Computed values

ordered In3.75Ga0.25Sn (space group P4/mmm, No. 123)
functional: r2SCAN meta-GGA
volume-normalized absorption cross section of a small nanosphere in water (400–700 nm): 4.0 μm²/μm³
volume-normalized absorption cross section of a small nanosphere in water (700–1350 nm): 1.1 μm²/μm³

AcCo2O6 (space group C2/m)
functional: r2SCAN+U
average partial charge on cobalt by Bader partitioning: 1.74 e
average partial charge on actinium by Bader partitioning: 2.43 e
average partial charge on oxygen by Bader partitioning: -0.99 e

MnNi5 (space group Amm2, No. 38)
functional: r2SCAN meta-GGA
C44: 86.4 GPa
C55: 62.8 GPa
C66: 72.0 GPa

HfTaMo6 (space group Amm2, No. 38)
functional: r2SCAN meta-GGA
mean Hf Bader volume: 13.3 Å^3
mean Ta Bader volume: 15.6 Å^3
mean Mo Bader volume: 17.0 Å^3

Pd3Au2Al2 (space group C2/m, No. 12)
functional: r2SCAN meta-GGA
ρλ along the worst axis: 15.5 ×10⁻¹⁶ Ω m²

Ca3ScPt4 (space group P4/mmm)
functional: r2SCAN meta-GGA
remark: metallic, and in good metals electrons carry most of the heat
B/G ratio: 2.91
longitudinal wave velocity: 3.62 km s⁻¹
transverse sound velocity: 1.76 km s⁻¹
average speed of sound: 1.98 km s⁻¹
Debye characteristic temperature: 217 K
amorphous limit of the lattice thermal conductivity: 0.54 W m-1 K-1

LiPbCeBr6 (space group P-31c)
functional: r2SCAN+U
depth of the opposite-spin VBM below the overall VBM: 0.86 eV
conduction band edge splitting ΔEc between spin channels: 0.78 eV

U3O8(OH)2 (space group P-1, No. 2)
functional: r2SCAN+SOC
spin-splitting energy ΔE (VB): 0.00 meV
valence-band spin-splitting coefficient α: 0.00 eV Å
spin splitting ΔCB: 0.00 meV
SOC-induced spin-splitting parameter α (conduction band): 0.00 eV Å

(NH4)2HPO4 (space group P21/c, No. 14)
functional: r2SCAN+rVV10
average partial charge on nitrogen by Bader partitioning: -1.24 e
average partial charge on hydrogen by Bader partitioning: 0.53 e
average partial charge on phosphorus by Bader partitioning: 3.86 e
average partial charge on oxygen by Bader partitioning: -1.53 e

Y3Ni4Zn2 (space group Amm2, No. 38)
functional: r2SCAN meta-GGA
density of states at the Fermi energy: 0.70 per eV per atom

YbBr3 (space group C2/m, No. 12)
functional: r2SCAN+rVV10
mdh*: 3.8 m0
effective density of states in the valence band at room temperature: 1.9e+20 cm^-3
energy offset ΔE to the next same-spin valence band: 0.00 eV

Rb2TiTeO6 (space group R3, No. 146)
functional: r2SCAN meta-GGA
occupation n_5p per Te atom: 1.2
Te 5p-band center vs. VBM (occupied states): -4.63 eV
occupation n_2p per O atom: 5.0
O 2p-band center vs. VBM (occupied states): -1.74 eV

CaY2Ir9 (space group R-3m, No. 166)
functional: r2SCAN meta-GGA
interband ε2 at 0.5 eV: 112
interband ε2 at 0.75 eV: 63
interband ε2 at 1 eV: 54
interband ε2 at 1.25 eV: 42
interband ε2 at 1.5 eV: 41
interband ε2 at 2 eV: 32

Sr2Au4ZnSi3 (space group P-4m2, No. 115)
functional: r2SCAN meta-GGA
remark: metallic, and in good metals electrons carry most of the heat
B/G ratio: 2.58
longitudinal wave velocity: 3.90 km s⁻¹
transverse sound velocity: 1.97 km s⁻¹
average speed of sound: 2.21 km s⁻¹
Debye characteristic temperature: 242 K
amorphous limit of the lattice thermal conductivity: 0.59 W m-1 K-1

TiTaRh2 (space group P4/mmm, No. 123)
functional: r2SCAN meta-GGA
interband ε2 at 0.5 eV: 35
interband ε2 at 0.75 eV: 46
interband ε2 at 1 eV: 54
interband ε2 at 1.25 eV: 48
interband ε2 at 1.5 eV: 31
interband ε2 at 2 eV: 25

Ti2Ta4Si3C3 (space group C2/c, No. 15)
functional: r2SCAN meta-GGA
ρλ along the worst axis: 17.1 ×10⁻¹⁶ Ω m²